## one H2 molecule on a suspended 1H-MoS2 monolayer with a MoS₆ vacancy (one Mo plus its six S neighbours)
r2SCAN+rVV10 results
remark: r2SCAN+rVV10 missed its lab check on the few such cases measured; the empty opening is metastable; one such state, which may not be the lowest
dissociative adsorption energy E_ads,diss, referenced to the gas-phase molecule: -2.29 eV

## one O2 molecule on suspended graphene containing a double vacancy whose 4 edge atoms are replaced by N
rev-vdW-DF2 on r2SCAN+rVV10 geometries results
remark: r2SCAN+rVV10 missed its lab check on the few such cases measured; one such state, which may not be the lowest
dissociative adsorption energy E_ads,diss, referenced to the gas-phase molecule: -0.392 eV

## one He atom on free-standing graphene with a divacancy whose 4 rim atoms each carry one H
r2SCAN+rVV10 results
remark: r2SCAN+rVV10 missed its lab check on the few such cases measured
ΔETS for permeation (vs. free gas): 1.95 eV
ΔE_ads in the physisorption well (negative when bound): -0.019 eV
translocation barrier measured from the physisorption minimum: 1.97 eV